DFT results

[WC] Ge4S2SeTe [P21/m], (010) surface, 9.8 Å film: electron affinity = 4.12 eV
[HSE06] ordered Na0.5Li0.5NbSe2 [P-3m1], (10-10) face, d_slab = 6.1 Å: electron affinity = 4.30 eV
[HSE06+D3(BJ)] ZrSeHI [R3m], freestanding sheet, 2-layer (remark: doubtful): electron affinity = 2.39 eV
[HSE03] ZrTl2Se3 [P21/m], (010) face, d_slab = 6.0 Å: electron affinity = 3.67 eV